Calculated properties

* Cs2Li3H5 (space group C2/m): DFT (PBEsol) static dielectric constant ε_0 25.0